First-principles data

We ran r²SCAN on WSi2 (I4/mmm) and found that its bulk DOS at the Fermi level is 0.0638 states/(eV atom).
When Au (Fm$\bar{3}$m, cubic) is calculated with PBEsol + non-self-consistent spin-orbit coupling on rescaled r2SCAN geometries, the bulk DOS at the Fermi level is 0.300 states/(eV atom).
We ran PBEsol + non-self-consistent spin-orbit coupling on rescaled r2SCAN geometries on PtAl intermetallic (P2$_1$3, cubic) and found that its bulk DOS at the Fermi level is 0.167 states/(eV atom).
When Ag (Fm-3m) is calculated with PBEsol on rescaled r2SCAN geometries, the bulk DOS at the Fermi level is 0.262 states/(eV atom).
We ran r²SCAN on Mo$_3$Al intermetallic (Pm$\bar{3}$n, cubic) and found that its bulk DOS at the Fermi level is 0.425 states/(eV atom).
We ran RPBE on rescaled r2SCAN geometries on W (Im$\bar{3}$m, cubic) and found that its bulk DOS at the Fermi level is 0.428 states/(eV atom).
We ran r²SCAN on Ni$_2$Si (nickel silicide) (Pnma, orthorhombic) and found that its bulk DOS at the Fermi level is 0.499 states/(eV atom).
When NbP (I41md) is calculated with r²SCAN, the bulk DOS at the Fermi level is 0.0450 states/(eV atom).
We ran RPBE on rescaled r2SCAN geometries on NiAl intermetallic (Pm$\bar{3}$m, cubic) and found that its bulk DOS at the Fermi level is 0.425 states/(eV atom).
When Al$_3$Sc intermetallic (Pm$\bar{3}$m, cubic) is calculated with PBEsol on rescaled r2SCAN geometries, the bulk DOS at the Fermi level is 0.310 states/(eV atom).